According to PET-OMAD-S (machine-learned potential), a neutral Se-on-Ta antisite in Hf2TaS4Se2 in P3m1 (36-atom cell, from the pure elements) (remark: doubtful: it includes the strain energy of another functional's geometry) has a ΔEf of 3.2 eV.
At the r2SCAN+D3(BJ) level, the neutral He interstitial in Cl6InSb in P312, no. 149 (supercell size: 24 atoms, reference: pure elements) shows a ΔEf of 0.2 eV.
According to DFT-HSE06, the neutral H interstitial in Br6CaNa2Sn in R3, no. 146 (supercell size: 30 atoms, reference: pure elements) (remark: doubtful: it includes the strain energy of another functional's geometry) has a ΔEf of 2.1 eV.
According to PET-OMAD-S (machine-learned potential), a neutral H interstitial in trigonal BaSi2 in P-3m1 (27-atom cell, Ba-rich) has a ΔEf of 0.0 eV.
At the PET-OMAD-S (machine-learned potential) level, neutral W on the Zr site in Mo3WZr2 in R-3m, no. 166 (supercell size: 24 atoms, reference: pure elements) shows a ΔEf of 1.6 eV.
According to PET-MAD-S 1.6 (machine-learned potential), a neutral Ga-on-V antisite in VRu2Ga in Fm-3m (32-atom cell, from the pure elements) has a ΔEf of 0.8 eV.
At the MS-PBEl level, a neutral vacancy on the Mg sublattice (12-fold site) in Mg8SrZn4 in C2/m, no. 12 (supercell size: 26 atoms, reference: pure elements) (remark: doubtful: it includes the strain energy of another functional's geometry) shows a ΔEf of 1.0 eV.
According to SevenNet-0+D3(BJ) (machine-learned potential), a neutral vacancy on the Ga sublattice in AlBGaN3 in P21, no. 4 (supercell size: 36 atoms, reference: pure elements) has a ΔEf of 5.9 eV.
At the r2SCAN+rVV10 level, a neutral H interstitial in Fr3Cu3As2 in R-3m (32-atom cell, from the pure elements) (remark: doubtful: it includes the strain energy of another functional's geometry) shows a ΔEf of 1.2 eV.
At the PET-MAD-S 1.6 (machine-learned potential) level, the neutral Sn self-interstitial in Bi2PSn4 in R-3m, no. 166 (supercell size: 28 atoms, reference: pure elements) shows a ΔEf of 1.2 eV.
According to DFT-r2SCAN, a neutral vacancy on the Fe sublattice (site 1 of 3) in CoFe14Pt in Pm-3m, no. 221 (supercell size: 32 atoms, reference: pure elements) has a ΔEf of 1.9 eV.
At the MACE-MPA-0 (machine-learned potential) level, a neutral vacancy on the Ba sublattice in Ba4Ga in I4/m, no. 87 (Ga-rich case, periodic cell with 25 atoms) shows a ΔEf of 0.6 eV.
At the r2SCAN+rVV10 level, neutral Fe on the S site in eldfellite (FeNaO8S2) (supercell size: 36 atoms, reference: pure elements) (remark: not the ground state) shows a ΔEf of 3.3 eV.
At the DFT-r2SCAN level, neutral Pd on the Br site (site 2 of 2) in Ba4Br2PdPt in P2/m, no. 10 (supercell size: 32 atoms, reference: pure elements) shows a ΔEf of 3.4 eV.
At the r2SCAN+SOC level, neutral Cl on the Tc site in technetium trichloride (TcCl3) in C2/m, no. 12 (Cl-rich case, periodic cell with 32 atoms) (remark: doubtful: it includes the strain energy of another functional's geometry) shows a ΔEf of -0.1 eV.
At the SevenNet-l3i5 (machine-learned potential) level, the neutral Ca self-interstitial in Ca2Ir4P3Zn in P-4m2, no. 115 (supercell size: 30 atoms, reference: pure elements) shows a ΔEf of 2.8 eV.